Compound, Symmetry, System, Theory, Remark, Result
the reaction Mo((CH3)3CN)2(N(CH3)2)2* → Mo((CH3)3CN)2(CH3NCH2)(N(CH3)2)* + H* on Mo(321) precovered with 3.0 N(CH3)2 per nm², -, 1.67 nm² cell, RPBE//rev-vdW-DF2, "the program warned about an electronic state; an adsorbed state may be short-lived; further bonds break past the saddle; the reactant is unbound in this method, so this means little", activation barrier relative to the adsorbed reactant 7.12 eV
ferroelectric orthorhombic HfO2, -, "Ti incorporated on the Hf sublattice neighboring Si incorporated on the Hf sublattice, charge -3, spin 3/2, about C1 symmetry, nucleus: Ti with 7 O at 2.19 to 2.40 Å, part of the defect and with the most spin", PBEsol on HSE06 geometries, "transition-metal guests' couplings missed their lab check; a state with opposed spins is lower; the ground state is unsure; much of the isotropic part may be the PAW potential's error; the electron may be partly the host's own; the orbital term is left out, and may be large", ⁴⁷Ti isotropic hyperfine coupling constant 19.6 MHz
"loss of one H atom from adsorbed CH3C(CH3)NC(CH3)NCH(CH2)CH2 to the surface, forming CH3C(CH2)NC(CH3)NCH(CH2)CH2* and H*, on Al-terminated NiAl(100)", -, -, optB88-vdW//rev-vdW-DF2, not checked against measurements, "reaction energy relative to isolated adsorbed species, without coadsorbate interactions -0.34 eV"
α-Al2O3, R-3c, "Ca on Al's site next to interstitial H, charge +1, spin 1/2, about C1 symmetry, nucleus: Al with 6 O at 1.79 to 2.03 Å, 2.01 Å from the atom with the most spin", hybrid DFT (HSE06), the isotropic part lacks core polarization, isotropic ²⁷Al HFCC -13.4 MHz; ²⁷Al anisotropic hyperfine constant b (A∥ = a + 2b) 0.62 MHz
p(2×2)-reconstructed clean Si(100) with buckled dimers, -, "one impact of a neutral 50 eV Ar atom, incidence angle 30° to the normal, impact parameters 0.69 Å (Si, at the top) and 1.27 Å (Si, 1.4 Å below the top), 0 K, depth zero at the highest host atom, positive inward, negative outward", r²SCAN molecular dynamics, "one trajectory, not a mean", kinetic energy carried by the projectile 24.8 fs into the trajectory 14.77 eV; kinetic energy carried by the projectile 32.3 fs into the trajectory 13.36 eV; kinetic energy carried by the projectile 94.3 fs into the trajectory 1.33 eV; kinetic energy carried by the projectile 229.3 fs into the trajectory 1.33 eV; kinetic energy carried by the projectile 376.3 fs into the trajectory 0.75 eV; kinetic energy carried by the projectile 520.3 fs into the trajectory 1.06 eV
O vacancy with added N near the interface of HfO2/SiO2 on Si0.75Ge0.25(001) strained to Si, -, "within the amorphous SiO2 network, 0.1 Å beyond interface 1, where the upper (001) surface of Si0.75Ge0.25 joins it", HISS, one site in one model; not checked against measurements, "E_bind of N (isolated-atom reference, positive = stable against loss of the atom), same charge 0 with and without the atom 4.99 eV; E_bind of N (isolated-atom reference, positive = stable against loss of the atom), same charge -1 with and without the atom 7.93 eV; nitrogen binding energy referenced to the free atom (Fermi energy at the Si0.75Ge0.25 valence-band maximum, positive if favourable) 4.99 eV; nitrogen binding energy referenced to the isolated atom (Fermi energy at the center of the Si0.75Ge0.25 bandgap, positive if favorable) 5.36 eV; Eb vs. free N atom (EF = Ec of Si0.75Ge0.25, > 0 if bound) 5.95 eV"
H interstitial close to the Si(001)/SiO2 interface, -, "depth of 2.7 Å in amorphous SiO2 from interface 1, 1 O neighbor(s) in charge state +1, 1 Si neighbor(s) in charge state -1", DFT (r2SCAN), one site in one model; its depth differs with its charge; the same calculation in HSE06 missed its lab check, "trap energy ET − EV for the +1/-1 transition, referenced to the Si valence band 0.67 eV"
intermediate in the aqueous cleavage of the Si-Si bond of SiF3-SiH2BH3⁻ (a cluster model of boron-doped silicon) by OH⁻, -, "3 further explicit waters, etchant at 1 mol/L, associative path; at this point: adduct", B3LYP-D4/C-PCM, continuum solvation is poor at so high a charge, Si–Si(leaving group) distance 2.348 Å; length of the new Si-O bond 1.695 Å; new bond–leaving group bond angle 123 deg
(111)-oriented polar orthorhombic ZrO2 (space group Pca2_1) between short-circuited (0001)-oriented ruthenium electrodes, -, "6 cation planes thick, hcp Ru strained to fit the film, abrupt single-domain model, polarization counted from cubic fluorite, polarized from bottom to top, with one O vacancy just above cation plane 1 from the bottom (by its place in the cubic fluorite), on a site that is fourfold in the bulk, one per 46 Å², neutral cell", r²SCAN+rVV10, not checked against measurements, defect-induced change in total Bader electron population of the bottom electrode's host atoms 0.84; Bader electron transfer ΔN (defect → top-electrode atoms) 0.02
cubic PtAl2, Fm-3m, "solute Fe atoms, chemical-potential range limited by precipitation of the pure elements or by vacancies forming spontaneously, without other compounds as competing phases", optB86b-vdW on r²SCAN geometries, the same calculation in r2SCAN missed its lab check, "activation energy for Al-vacancy-mediated diffusion at equilibrium under Pt-rich conditions, referenced to the most stable site 1.91 eV; equilibrium activation energy for diffusion by the Al vacancy mechanism, relative to its most stable site (Al-rich limit) 5.17 eV"
amorphous In-Ga-Zn oxide (In:Ga:Zn = 5:1:3), -, "O atom (bonded to 3 In and 1 Zn at 2.07 to 2.29 Å), defect-free, quenched sample 6", HSE06 on r²SCAN geometries, such values missed their lab check; a learned potential made the glass, electric quadrupole coupling constant C_Q of the O-17 nucleus 3.96 MHz
gaseous CF3CH2CH3, -, "name: 1,1,1-trifluoropropane", binary-encounter-Bethe (BEB) theory on Hartree-Fock orbitals with an ωB97M-V threshold, not checked against measurements, total electron-impact ionization cross section at 15 eV 0.183 Å²; total electron-impact ionization cross section at 20 eV 1.35 Å²
an adatom of Pd on free-standing monolayer 1T-SnSe2, -, -, dielectric-dependent range-separated hybrid r²SCAN, "the adatom has sunk in, nearly as a split interstitial; such values missed their lab check", (+/0) defect level above the top of the valence band 0.88 eV; (+/0) defect level below the bottom of the conduction band 1.48 eV; absolute (+1/0) transition level (vacuum level = 0) -6.17 eV
"β-Si3N4(0001) with 6.0 NH2 and 6.0 NH per nm², after adding 2.7 HCl per nm²", -, "one impact of a neutral 25 eV Ar atom, incident along the normal, on a line that passes 1.67 Å from Cl 1.9 Å above the top and 1.51 Å from H 0.5 Å above the top, slab at 0 K, depths below the host's highest atom, negative above it", r²SCAN molecular dynamics, "one trajectory, not a mean", slab kinetic energy at 1.2 fs 0.00 eV; slab kinetic energy at 7.1 fs 0.00 eV; slab kinetic energy at 13 fs 0.01 eV; slab kinetic energy at 19 fs 0.18 eV; slab kinetic energy at 25.2 fs 1.43 eV; slab kinetic energy at 31.8 fs 3.55 eV
noncrystalline SiO2 surface with 4.1 OH per 100 Å², -, "etch step (*O)SiCl3 + Cl2(g) → *OCl + SiCl4(g) (Cl2 breaking the last Si-O back bond; once the site has reacted with 2 HCl), Si center, neighbors before reaction O (1.61 Å), Cl (2.01 Å), Cl (2.03 Å) and Cl (2.04 Å), scission of the 1.61 Å bond, 1.45 nm² cell", HSE06-D3(BJ)//r²SCAN+rVV10 with a ωB97M-V cluster correction, "not checked against measurements; one patch of a glass that a learned potential made; one site of one small amorphous model; the surface is metastable, as it has a lower form", "initial-state adsorption energy Ead (negative for binding) -0.24 eV; net energy change from isolated reactants to isolated products 1.53 eV; reaction energy ΔEr (free reactants to adsorbed products, desorption excluded) 1.10 eV; desorption energy of the gas-phase product 0.42 eV"
anatase-type TiO2–HfO2 superlattice with (100) stacking, -, "2 and 2 cation planes in turn, stress-free, space group Pmna", DD-PBE0 on r²SCAN+rVV10 geometries, not checked against measurements; functionals give different space groups, calculated band gap Eg 4.54 eV